When a (100)-oriented surface of monoclinic V10Mn [C2/m, #12] (20.6-Å-thick slab) is calculated with OFR2 (remark: doubtful: it includes the strain energy of another functional's geometry), the surface energy is 2.97 J/m². When Cd substituting for Tl in CsTlCl2 [R3m] (25% Cd) is calculated with DFT (PBEsol), the net spin moment of the cell is 1 μB and the largest spin moment on one atom is 0.324 μB. When Ru incorporated on the Ir sublattice in tetragonal BaIrNiSi2 [I-4m2, #119] (1-in-5 replacement) is calculated with BEEF-vdW (remark: doubtful: it includes the strain energy of another functional's geometry), the substitution energy is 0.29 eV. We ran r²SCAN+D3(BJ) on a neutral H interstitial in TiTa3O6 [R-3] (40-atom cell) and found that its net spin moment of the cell is 1 μB and its largest spin moment on one atom is 0.188 μB. We ran DFT (r2SCAN) on a (101)-oriented surface of tetragonal Nb5Mo4Cu [P4/mmm, #123] (9.4-Å-thick slab) and found that its mean distance to the nearest neighbour is 2.638 Å, its distance between the film's outermost nuclei is 8.478 Å and its shortest distance between two atoms is 2.515 Å. When TiVIn [I4mm] is calculated with hybrid DFT (HSE06), the volume is 17.7 Å³ per atom. When a neutral Se vacancy (site 3 of 3) in CoCr2SSe3 [P1] (28-atom cell, from the pure elements) is calculated with PET-OMat-S (machine-learned potential) (remark: doubtful), the defect formation energy is 2.06 eV. When Fe incorporated on the Ni sublattice (site 3 of 3) in orthorhombic Ca2IrNi4Sb3 [C222, #21] (1-in-12 replacement) is calculated with vdW-DF-cx, the density of states within about 0.4 eV of the Fermi level is 0.819 states/eV per atom, the spin polarisation near the Fermi level is 1.24 %, the net spin moment of the cell is 2.604 μB and the largest spin moment on one atom is 1.989 μB.